Q: What does HSE06+D3 give for Bi4Sb2S3 (P-3m1)?
A: The density is 7.612 g/cm³, the mean distance to the nearest neighbour is 2.882 Å, the lattice constant a is 4.208 Å, the lattice constant c is 16.73 Å and the mean distance from the Sb site to its 6 nearest neighbours is 3.125 Å.

In experiments on unstrained Mo (Im-3m), the density is 10.22 g/cm³ (at STP).
Task: estimate the r2SCAN meta-GGA result for Mo (Im-3m, No. 229) (+0.5% uniaxial strain parallel to [110]).
Answer: density 10.18 g/cm³, mean distance to the nearest neighbour 2.723 Å, shortest distance from Mo to its first shell of neighbours 2.723 Å, longest distance from Mo to its first shell of neighbours 2.736 Å and mean transverse strain -0.147 %

Q: What does r2SCAN meta-GGA give for Tl4H2SeSBr2 (Pm, No. 6)?
A: The density is 6.516 g/cm³, the mean distance to the nearest neighbour is 2.426 Å, the lattice constant a is 6.611 Å, the lattice constant b is 4.741 Å, the lattice constant c is 9.410 Å and the β of the conventional cell is 109.6 °.

Task: estimate the DFT (PBEsol) result for RuRh3Au4 (C222).
Answer: density 16.40 g/cm³, mean distance to the nearest neighbour 2.756 Å, lattice constant a 5.554 Å, lattice constant b 7.868 Å, lattice constant c 5.551 Å and mean distance from Rh to its 12 nearest neighbours 2.780 Å

Task: estimate the r2SCAN meta-GGA result for Zn3CdSSe3 (R3m, No. 160).
Answer: density 6.263 g/cm³, mean distance to the nearest neighbour 2.643 Å, lattice constant a 3.774 Å, lattice constant c 37.24 Å and mean distance from the Zn site to its 6 nearest neighbours 2.647 Å

Task: estimate the r2SCAN meta-GGA result for Y2SSe2 (C2/m).
Answer: density 4.391 g/cm³, mean distance to the nearest neighbour 2.781 Å, lattice constant a 6.959 Å, lattice constant b 12.20 Å, lattice constant c 6.862 Å and β of the conventional cell 107.2 °

Q: What does r2SCAN meta-GGA give for Nb2CuGe (P4/mmm)?
A: The density is 8.588 g/cm³, the mean distance to the nearest neighbour is 2.774 Å, the lattice constant a is 3.923 Å, the lattice constant c is 4.046 Å and the mean distance from the Nb site to its 12 nearest neighbours is 2.803 Å.

Task: estimate the r2SCAN meta-GGA result for GeSi7 (Cmm2).
Answer: density 2.595 g/cm³, mean distance to the nearest neighbour 2.352 Å, lattice constant a 3.859 Å, lattice constant b 9.422 Å, lattice constant c 9.475 Å and mean distance from the Ge site to its 4 nearest neighbours 2.402 Å

Experiment gives CuGaS2 (chalcopyrite, I-42d) a density of 4.35 g/cm³.
Q: What does r2SCAN meta-GGA give for CuGaS2 (Cc, No. 9)?
A: The density is 4.407 g/cm³, the lattice constant a is 7.525 Å, the lattice constant b is 7.523 Å, the lattice constant c is 6.462 Å and the β of the conventional cell is 125.6 °.

Q: What does r2SCAN meta-GGA give for MgCd2Se2Te (Cmc21)?
A: The density is 4.940 g/cm³, the mean distance to the nearest neighbour is 2.650 Å, the lattice constant a is 4.399 Å, the lattice constant b is 22.84 Å, the lattice constant c is 7.156 Å and the mean distance from the Cd site to its 4 nearest neighbours is 2.740 Å.

Task: estimate the HSE06 hybrid DFT result for Sr3Mn2O8 (R-3m, No. 166).
Answer: density 4.644 g/cm³, mean distance to the nearest neighbour 1.856 Å, lattice constant a 5.546 Å, lattice constant c 20.17 Å and mean distance from Sr to its 6 nearest neighbours 2.646 Å

Q: What does r2SCAN meta-GGA give for Au8Mn3Cu (C2/m, No. 12)?
A: The density is 15.08 g/cm³, the mean distance to the nearest neighbour is 2.722 Å, the lattice constant a is 9.501 Å, the lattice constant b is 9.498 Å, the lattice constant c is 4.992 Å and the β of the conventional cell is 118.1 °.